DFT results

Formula	Space group	System	Functional	Result
MnPtRh	Pmm2	-	r²SCAN	cell volume per atom 14 Å^3/atom
InMoO3	R3c	start: HSE06	G0W0@HSE06	G0W0 quasiparticle band gap with an HSE06 starting point 1.88 eV; minimum direct quasiparticle gap within a single spin channel (G_0W_0, HSE06 starting point) 2.39 eV; CBM exchange splitting (G0W0, HSE06 starting point) 0.00 eV; energy separation between spin-up and spin-down valence band maxima from one-shot GW on HSE06 0.00 eV
NbPd8V3	Pmmm	-	r²SCAN	net magnetic moment μ 0.0 Bohr magnetons per atom
K3AsTeS3	Pnma	-	HSE06	E_form -0.9 eV per atom